- cubic tin(IV) carbonate (No. 205): DD-r2SCANH with spin-orbit coupling calculated VBM–CBM gap 8.22 eV
- triclinic Sr₃Ga₃N₅ (No. 2): DD-RSH-CAM with spin-orbit coupling calculated VBM–CBM gap 2.97 eV